Simulation summary

HSE run on ordered YIn1.5Al1.5 (Pmmm, No. 47) finished: incompressibility = 66 GPa
PET-OMat-S (machine-learned potential) run on Mg4CuAl (I422) finished: incompressibility = 50 GPa
GGA-PBEsol run on Pt2AuCu (P4/mmm, No. 123) finished: incompressibility = 227 GPa
SevenNet-l3i5 (machine-learned potential) run on AgRhS2 (R-3m, No. 166) finished: incompressibility = 79 GPa
GGA-PBEsol run on Ti2Ru3RhAl2 (P4/mmm, No. 123) finished: incompressibility = 225 GPa
r²SCAN run on TaRuAs (F-43m, No. 216) finished: incompressibility = 207 GPa
PET-MAD-S 1.6 (machine-learned potential) run on ordered HfPtGe0.5Sn0.5 (R3m, No. 160) finished: incompressibility = 141 GPa
GGA-PBEsol run on ScAl5N6 (P31m, No. 157) finished: incompressibility = 189 GPa
PET-OMAD-S (machine-learned potential) run on NiCuSn (I4/mmm, No. 139) finished: incompressibility = 129 GPa
rVV10 run on LiSr2AgO4 (P4/mmm, No. 123) finished: incompressibility = 90 GPa
HSE run on V2Ag2C (R-3m) finished: incompressibility = 125 GPa
GGA-PBEsol run on Cs2Pd2PtSe4 (Fmmm, No. 69) finished: incompressibility = 20 GPa
HSE run on Zr2MnB4 (Immm, No. 71) (remark: doubtful) finished: incompressibility = 177 GPa
PET-OMat-S (machine-learned potential) run on Cd2HgZn3Te6 (P3m1, No. 156) finished: incompressibility = 37 GPa
PET-MAD-S 1.6 (machine-learned potential) run on KTlSi (P-6m2) finished: incompressibility = 25 GPa
GGA-PBEsol run on RuPt (P4/mmm, No. 123) finished: incompressibility = 320 GPa
PET-OMAD-S (machine-learned potential) run on WMoIrPt (Pmmm) finished: incompressibility = 308 GPa
GGA-PBEsol run on TaIrCoAl (R3m, No. 160) finished: incompressibility = 238 GPa
GGA-PBEsol run on Ba2MnZn2Sb2O2 (I4/mmm, No. 139) finished: incompressibility = 61 GPa
PET-MAD-S 1.6+D3(BJ) (machine-learned potential) run on Rb2GeF4Br2 (I4/mmm, No. 139) finished: incompressibility = 20 GPa
DFT-LDA run on Ca4SnPbTe6 (C2/m) finished: incompressibility = 46 GPa
rVV10 run on ordered In0.75Ga0.25TeI (P1, No. 1) finished: incompressibility = 18 GPa
GFN1-xTB (tight binding) run on PbGe8Si3 (P3m1, No. 156) finished: incompressibility = 65 GPa
GGA-PBEsol run on TaPd2Pt (P4/mmm) finished: incompressibility = 252 GPa